formula; case; theory; remark; reaction energy for uptake of the ligand [eV]
a-Al₂O₃ with 7.2 F/nm²; reaction AlCl2* + F* + HCl(g) → AlCl3* + HF(g) at a top Al atom (originally bonded to 2 O and 2 F), 1.11 nm² surface cell; rev-vdW-DF2//r2SCAN+rVV10; "not checked against measurements; a state may be metastable; one patch of a glass that a learned potential made; the surface is metastable, as it has a lower form"; 1.15
α-AlF₃(011̄2) with one extra AlF₃ formula unit; reaction Al(NMe2)* + F* + Ga(NMe2)3(g) → Al(NMe2)2* + GaF(NMe2)2(g) at the added Al atom (originally bonded to 5 F), 1.92 nm² surface cell; rev-vdW-DF2//r2SCAN+rVV10; not checked against measurements; 0.11
a-HfO₂ surface, no adsorbates; reaction Hf(OCH3)2* + CH3OH(g) → Hf(OCH3)3* + H* (on O) at a top Hf atom (originally bonded to 5 O), 1.19 nm² surface cell; HSE06-D3(BJ)//r2SCAN+rVV10; "not checked against measurements; a state may be metastable; one patch of a glass that a learned potential made"; -0.82
(100) face of β-ZrF₄; reaction Zr* + F* + HBr(g) → ZrBr* + HF(g) at a top Zr atom (originally bonded to 6 F), 1.54 nm² surface cell; rev-vdW-DF2//r2SCAN+rVV10; not checked against measurements; 0.28